Calculated properties

GW (G0W0 from PBE) run on 1T-SnSe2 [#164], +1% uniaxial strain along [11-20] finished: calculated band gap = 0.71 eV [expt.: unstrained SnSe2 (trigonal, P-3m1): band gap = 0.97 eV]
HSE06@PBE run on trigonal Hf2 S1 Se5 Zr1 [#156], +1.5% biaxial strain in the (0001) plane, other dimensions held finished: calculated band gap = 1.23 eV